Computed values

- GeIn2S4 (space group Pnma), (100) slab, terminated by S over Ge, from the bulk band edges: r²SCAN valence band maximum below the vacuum level 5.8 eV
- CdSb2 (space group I4122), (110) slab, terminated by half a layer of Cd over 2 Sb, from the bulk band edges: r2SCAN+rVV10 valence band maximum below the vacuum level 4.5 eV
- Cu2S4SnZn (space group I-42m), (101) slab, terminated by half a layer of Zn over S, from the bulk band edges: HSE valence band maximum below the vacuum level 5.7 eV [measured: Cu2S4SnZn (I-4): ionisation energy 5.28 eV (single crystal, XPS)]
- LTT La2NiO4, (100) slab, terminated by half a layer of O over O, from the bulk band edges: HSE valence band maximum below the vacuum level 5.6 eV
- Ba2InSbSe5 (space group Cmc21), (010) surface, ending in Se over Se, from the bulk band edges: r2SCAN+rVV10 valence band maximum below the vacuum level 5.6 eV
- trirutile F6Fe2Li (space group P42nm), (100) slab, terminated by 3 F over LiFe2, from the bulk band edges: r2SCAN+U valence band maximum below the vacuum level 6.5 eV
- AgInP2O7 (space group P21/c), (11-1) surface, ending in 2 O (out of 5 O) over O (out of PO2), P, Ag, Ag, O, PO (out of PO2), 3 O (out of 5 O) and O, from the bulk band edges: HSE valence band maximum below the vacuum level 9.2 eV
- α-BiNbO4, (010) slab, terminated by half a layer of Bi over O, from the bulk band edges: HSE valence band maximum below the vacuum level 5.9 eV
- BeH4O4P2 (space group P41212), (001) slab, terminated by H over P, from the bulk band edges: r2SCAN+rVV10 valence band maximum below the vacuum level 6.5 eV
- S2SeZr (space group P21/m), (001) slab, terminated by 2 S over Zr, from the bulk band edges: HSE valence band maximum below the vacuum level 5.8 eV
- CaMn2As2 (space group P-3m1), (11-21) surface, ending in Mn over As, from the bulk band edges: r²SCAN valence band maximum below the vacuum level 4.2 eV
- MnNa2O8S2 (space group C2/c), (11-1) slab, terminated by half a layer of O over MnO3, from the bulk band edges: HSE valence band maximum below the vacuum level 7.8 eV
- columbite-type MgO6V2 (space group Pbcn), (010) slab, terminated by 2 O over 2 O, 2 O and MgV2, from the bulk band edges: HSE valence band maximum below the vacuum level 9.2 eV
- LiMnO4P (space group Cmcm), (010) slab, terminated by half a layer of O over Li, from the bulk band edges: HSE valence band maximum below the vacuum level 7.8 eV
- BaCaF7Ga (space group P2/c), (111) slab, terminated by 4 F over 3 F, from the bulk band edges: r²SCAN valence band maximum below the vacuum level 8.8 eV
- C16H36Ag2N4O5 (space group C2), (10-1) surface, ending in H (out of 3 H) over H (out of CH3O), C, CH2O (out of CH3O), 2 H, 2 H (out of 3 H) and O, from the bulk band edges: r2SCAN+rVV10 valence band maximum below the vacuum level 5.0 eV
- Cu2CdSiSe4 (space group I-42m), (102) surface, ending in Se over Cu2CdSiSe2, from the bulk band edges: r²SCAN valence band maximum below the vacuum level 5.2 eV
- BaPd2Se4 (space group P21/m), (201) slab, terminated by 3 Se over BaPdSe, from the bulk band edges: HSE valence band maximum below the vacuum level 5.6 eV
- AgP2S6V (space group P2/c), (100) slab, terminated by S over 2 S, from the bulk band edges: r2SCAN+rVV10 valence band maximum below the vacuum level 6.1 eV
- BaH4Mg (space group Cmcm), (010) slab, terminated by 2 H over Ba, from the bulk band edges: r²SCAN valence band maximum below the vacuum level 5.0 eV
- Ga3N5Sr3 (space group P-1), (10-1) slab, terminated by Sr over Ga, from the bulk band edges: HSE valence band maximum below the vacuum level 3.1 eV
- O5SrTi2 (space group C2), (001) slab, terminated by half a layer of Sr over O, from the bulk band edges: r²SCAN valence band maximum below the vacuum level 4.8 eV
- Li4TeO5 (space group P-1), (-121) surface, ending in 0.5 O (out of Li4TeO5) over Li4TeO4.5 (out of Li4TeO5) and Li4TeO5, from the bulk band edges: r²SCAN valence band maximum below the vacuum level 7.7 eV
- Al2CaO4 (space group P21/m), (010) slab, terminated by Al2CaO4 over Al2CaO4, from the bulk band edges: r²SCAN valence band maximum below the vacuum level 5.6 eV
- KNdW2O8 (space group C2/m), (110) surface, ending in O over O and KNdO2, from the bulk band edges: r²SCAN (remark: 4f levels left out) valence band maximum below the vacuum level 6.5 eV
- BaO4Sn3 (space group P-62c), (10-10) slab, terminated by Sn over BaO, from the bulk band edges: HSE valence band maximum below the vacuum level 4.8 eV
- O9SrV4 (space group P4/n), (100) slab, terminated by O over VO, from the bulk band edges: r2SCAN+U valence band maximum below the vacuum level 7.0 eV
- Al4O7Zn (space group C2/c), (100) slab, terminated by half a layer of ZnO over AlO2, from the bulk band edges: r²SCAN valence band maximum below the vacuum level 7.6 eV
- O2Sr (space group Pnma), (010) slab, terminated by O2Sr over O2Sr, from the bulk band edges: r²SCAN valence band maximum below the vacuum level 4.0 eV
- Ba2BiInS5 (space group Cmc21), (010) slab, terminated by S over S, from the bulk band edges: r2SCAN+rVV10 valence band maximum below the vacuum level 6.1 eV
- Cu2LuO4 (space group I41/a), (211) slab, terminated by LuO2 over Cu3O2, from the bulk band edges: r²SCAN valence band maximum below the vacuum level 5.2 eV
- As2CaIn2 (space group R-3m), (10-14) slab, terminated by In over As, from the bulk band edges: HSE valence band maximum below the vacuum level 3.5 eV